Simulation summary

* HZO (space group Pc, no. 7), defect pair of C replacing O and Y replacing Zr (CO–YZr), polar orthorhombic phase, Hf and Zr in alternate (001) planes, charge +1, on the O site with 2 Zr at 2.04 to 2.16 Å and 1 Hf at 2.13 Å, atom: Y with 7 O at 2.20 to 2.84 Å and 1 C at 2.60 Å, part of the defect: PBEsol ΔSCF on r2SCAN geometries (remark: such values missed their lab check, which had only other elements) Y 3d core-level binding energy shift relative to substitutional Y on the Hf site in charge state -1 0.73 eV
* monoclinic hafnium oxide, defect pair of Y replacing Hf and F at an interstitial site (Y_Hf–F_i), charge -2, atom: Y with 7 O at 2.19 to 2.42 Å and 1 F at 2.43 Å, part of the defect: r2SCAN ΔSCF (remark: such values missed their lab check, which had only other elements) Y 3d core-level binding energy shift relative to substitutional Y on the Hf site in charge state -1 0.13 eV, Y 3d initial-state CLS vs. Y_Hf (q = -1) 0.15 eV, final-state contribution to the Y 3d core-level shift relative to Y on the Hf site in charge state -1 -0.02 eV
* cubic yttrium oxide (space group Ia-3, no. 206), defect pair of Si replacing Y and a vacant O site (SiY–VO), charge +1, on the Y site with 6 O at 2.25 to 2.33 Å, atom: Y with 5 O at 2.20 to 2.29 Å, 2.4 Å from the defect: HSE06 ΔSCF on r2SCAN geometries (remark: such values missed their lab check, which had only other elements) Y 3d core-level shift relative to the same site in the perfect crystal 0.40 eV, ΔE_B(Y 3d) relative to the perfect-crystal Y site average 0.38 eV
* aluminum nitride, defect pair of Y replacing Al and H at an interstitial site (Y_Al–H_i), charge -1, atom: Y with 1 H at 1.96 Å and 5 N at 2.18 to 2.92 Å, part of the defect: r2SCAN ΔSCF (remark: such values missed their lab check, which had only other elements) Y 3d core-level binding energy shift relative to substitutional Y on the Al site in charge state 0 -0.90 eV, Y 3d initial-state CLS vs. Y_Al (q = 0) -0.86 eV, final-state contribution to the Y 3d core-level shift relative to Y on the Al site in charge state 0 -0.04 eV